First-principles data

With r2SCAN, we obtain for ordered Mg$_{0.5}$Cd$_{0.5}$S [P$\bar{4}$m2] an elastic constant (C11) of 92.4 GPa, an elastic constant (C12) of 35.7 GPa, an elastic constant (C13) of 53.0 GPa, an elastic constant (C33) of 71.8 GPa, an elastic constant (C44) of 28.3 GPa and an elastic constant (C66) of 10.8 GPa.
Calculations on AgPt2S4 [Fd-3m] with r2SCAN yield an electrons per atom (filled shells, Ag 4d) of 9.8, a band centre from the Fermi level (filled shells, Ag 4d) of -4.72 eV, an electrons per atom (filled shells, Pt 5d) of 8.3, a band centre from the Fermi level (filled shells, Pt 5d) of -4.97 eV, an electrons per atom (filled shells, S 3p) of 4.5 and a band centre from the Fermi level (filled shells, S 3p) of -5.07 eV.
With r2SCAN, we obtain for In$_4$Mg$_2$ScSr [R$\bar{3}$m] a permittivity at 633 nm (ε1) of -0.42 and a permittivity at 633 nm (ε2) of 24.
Calculations on Li$_7$O$_6$Pu [R3] with r2SCAN+U yield a calculated band gap of 1.99 eV.